compound & symmetry & functional & remark & mixing energy relative to InGaO3 and InAlO3 in the Cmc21 structure [meV per atom] \\
\hline
In2AlGaO6 & #8 & DFT (LDA) & doubtful: it includes the strain energy of another functional's geometry & 1.879 \\